First-principles data

crystal	symmetry	method	bulk modulus [GPa]
RuTaK2O6	Fm-3m	MACE-MPA-0 (machine-learned potential)	166
AlGa2ScN4	P-4m2	MACE-MPA-0 (machine-learned potential)	150